Formula, Space group, System, Method, Remark, Result
interstitial H in amorphous Ga-Sn oxide (Ga:Sn = 1:1), -, mean over sites, HSE, "a learned potential made the glass; not checked against measurements; the RPA puts such levels lower in energy; some of its traps are shallow in r2SCAN, and may ionise in a larger cell", "transition level below conduction band (+1/-1) -0.46 eV; transition level below conduction band (+1/-1, after any downhill hop at each charge) -0.44 eV"
amorphous-phase HfAl2O5, -, "one triplet O2 molecule, at one cell's bottleneck, in a ring of 3 Al, 1 Hf and 4 O atoms, centred 1.84 Å from the nearest atom of the undisturbed glass, closest contact O to O 2.11 Å, at the transition state", r2SCAN+rVV10, "a learned potential made the glass; bonds of the glass change; the search can miss sites where the gas takes an electron or reacts; for the intact gas, which may also react with the glass; the gas is partly an ion, which semilocal DFT favours; some of the gas's spin passes to the glass; another electronic state may be lower; a lower path may be missing", harmonic wavenumber of the guest with the glass held still (highest mode) 1050 cm-1; harmonic wavenumber of the guest with the glass held still (2nd highest mode) 430 cm-1; harmonic wavenumber of the guest with the glass held still (3rd highest mode) 380 cm-1; harmonic wavenumber of the guest with the glass held still (4th highest mode) 340 cm-1; harmonic wavenumber of the guest with the glass held still (5th highest mode) 230 cm-1
transition state of the gas-phase abstraction Cu(Me-amd) + H → Cu(CH3NC(CH3)NCH2) + H2, -, "doublet path; Me-amd: N,N'-dimethylacetamidinate", ωB97X-D3(BJ), -, magnitude of the imaginary frequency 1009 cm-1; Cu-H distance (additional bond between the two reactants) 1.59 Å; Cu-H Mayer bond order (additional bond between the two reactants) 0.54; total Hirshfeld charge on the first reactant's atoms 0.10 e; net spin population on the first reactant's atoms 0.87
the product complex of the gas-phase ligand exchange Al(CH3)2Cl + SiH2I2 → Al(CH3)ClI + SiH2ICH3, -, singlet, r2SCAN-D4//ωB97X-D3(BJ), not checked against measurements, enthalpy at 298 K relative to the separated reactants -114.9 kJ/mol
single Ge vacancy in the near-interface region of GeO2 on (001)-oriented Ge, -, "5.1 Å into the Ge from interface 1, at a site bonded to 4 Ge, Fermi level at the VBM of Ge, against Ge", HSE, one site in one model; a nearby site is lower; a lower state of another sort isn't counted; not checked against measurements, formation energy (charge -4) 4.98 eV
wurtzite ZnO, P63mc, "Sb on Zn's site, net spin 1 μB at charge +2 and 0 μB at charge +1", DD-r2SCAN, one charge is never the lowest (negative U), transition level above valence band (+2/+1) 1.85 eV; transition level below conduction band (+2/+1) 1.50 eV
"V_Al near the Al0.5Ga0.5N/GaN(0001) interface, with the Al0.5Ga0.5N pseudomorphic", -, "6.0 Å into the Al0.5Ga0.5N from interface 2, the N face, (000-1), of GaN against Al0.5Ga0.5N, at a site bonded to 4 N", HSE, one site in one model; this method missed its lab check, isotropic N-14 hyperfine coupling of the atom with the most spin (charge state 0) 11.5 MHz
amorphous In-Ga-Zn oxide (In:Ga:Zn = 10:1:1), -, "O atom (neighbours In at 2.11 Å (which has 5 O), In at 2.18 Å (5 O), In at 2.19 Å (5 O), In at 2.25 Å (6 O)), defect-free, quenched sample 7, 1 eV broadening, energy scale calibrated to ZnO's measured peak", r2SCAN with half a core hole, such values missed their lab check; a learned potential made the glass, onset of the O K-edge absorption (where the cross-section reaches 0.25 Mb) 531.22 eV; centroid of the O K-edge absorption (over 528 to 548 eV) 538.67 eV; peak energy of the O K-edge absorption (1st of 2 peaks) 533.1 eV; peak energy of the O K-edge absorption (2nd of 2 peaks) 539.7 eV
perovskite SrHfO3 supercell of 8 formula units with 1 Hf replaced by W and 1 Sr removed, -, "lowest arrangement found, stress-free, space group P1, pseudocubic axes a ≤ b ≤ c", GGA-PBEsol, "not checked against measurements; the cell is polar, so this may be a frozen ferroelectric's response; includes local shifts around the defects", ionic polarization from formal charges 5.9 μC/cm²
amorphous Ga-Zn oxide (Ga:Zn = 1:5), -, "O atom (of a hydroxyl; neighbours Zn at 2.02 Å (which has 4 O), Zn at 2.06 Å (5 O), Zn at 2.06 Å (4 O); H at 0.975 Å; 0.97 Å from the defect) at interstitial H (charge +1; as a hydroxyl; nearest metals Zn at 2.4 Å, Zn at 2.4 Å, Zn at 2.5 Å, Zn at 2.6 Å and Zn at 2.8 Å)", LAK on r2SCAN geometries, such values missed their lab check; a learned potential made the glass; includes a lasting rearrangement of the glass, quadrupole coupling C_Q of ¹⁷O -6.32 MHz; field-gradient asymmetry η 0.15
am-InGaZnO4 with a surface OH concentration of 6.9 per nm², -, "surface Zn atom (bonded to 4 O; 2.5 Å below the adsorbate-free surface's top heavy atom) beside the adsorbed product of the step O-HfCl3* + H2O → O-HfCl2(OH)* + HCl (earlier: HfCl4 binds at O-H and loses Cl as HCl), coverage 0.86 per nm²", r2SCAN on r2SCAN+rVV10 geometries, "one small patch, and a learned potential made the glass; the surface is metastable, as it has a lower form; the product may have lower forms", "Bader charge of Zn (ground state) 1.30 e; Bader charge of Zn (with the core hole, counting its charge) 1.90 e"
β-phase Si3N4 (0001) surface with areal densities of 6.0 NH2/nm² and 6.0 NH/nm², -, "band of the antisymmetric N-H stretch of weakly hydrogen-bonded NH2 bonded to Si (2 modes per cell) at the reacting site after the step Ru(dmbd)(CO)3 → Ru(dmbd)(CO)2* + CO (dmbd = 2,3-dimethylbutadiene), 1.5 nm² cell", rev-vdW-DF2, the product may have lower forms, mean length of the stretching bonds 1.019 Å